First-principles data

When the (010) face of zinc vanadium oxide ZnVO3 in Cmcm, No. 63 (15.2-Å-thick slab) is calculated with DFT-HSE06, the theoretical electronic band gap is 3.25 eV. When intermetallic Co3CuAu4In4 in P2/m, No. 10 is calculated with DFT-PBEsol, the theoretical electronic band gap is 0.00 eV. We ran DFT-PBEsol on the zirconium titanium nickel germanide Zr3TiNi4Ge4 in P-43m, No. 215 and found that its theoretical electronic band gap is 0.69 eV. When the (110) face of aluminum nitride AlN in P4_2/mnm, No. 136 (5.6-Å-thick slab) is calculated with DFT-HSE06, the theoretical electronic band gap is 2.99 eV. As measured, AlN (phase not stated) has a band gap of 6.0 eV (gate dielectric). We ran DFT-HSE06 on Cd2Zn2Mg4TeSSe6 in Cm, No. 8 and found that its theoretical electronic band gap is 2.10 eV. We ran DFT-PBEsol on the (001) face of yttrium tin telluride Y2SnTe4 in C2/m, No. 12 (13.5-Å-thick slab) and found that its theoretical electronic band gap is 0.44 eV. We ran DFT-HSE06 on the (10-10) surface of AuNiBi2 in P-3m1 (7.5 Å film) and found that its theoretical electronic band gap is 0.00 eV. When the (010) face of InSrClBr2 in P2_1/m, No. 11 (11.8-Å-thick slab) is calculated with DFT-r2SCAN, the theoretical electronic band gap is 3.65 eV. When KLi2AsBr6 in R-3 is calculated with DFT-HSE06, the theoretical electronic band gap is 3.99 eV. We ran DFT-HSE06 on the (110) face of Heusler InAu2Gd (9.8-Å-thick slab) and found that its theoretical electronic band gap is 0.00 eV. We ran HISS on the (110) face of intermetallic CrRh in P4/mmm, No. 123 (5.5-Å-thick slab) and found that its theoretical electronic band gap is 0.00 eV. We ran DFT-PBEsol on the (010) face of intermetallic Ca3Zn4 in Immm, No. 71 (6.6-Å-thick slab) and found that its theoretical electronic band gap is 0.00 eV. We ran HISS on Mg2Sc6N in Fm-3m and found that its theoretical electronic band gap is 0.00 eV. When the (100) face of barium magnesium bismuth hydride BaMgBiH in P4/nmm, No. 129 (7.1-Å-thick slab) is calculated with DFT-HSE06, the theoretical electronic band gap is 1.09 eV. We ran DFT-HSE06 on the (100) surface of SrPdZnGe2 in I-4m2 (4.3 Å film) and found that its theoretical electronic band gap is 0.00 eV. When the actinium lanthanum thallium telluride AcLaTl2Te4 in P2/m, No. 10 is calculated with DFT-HSE06, the theoretical electronic band gap is 1.63 eV.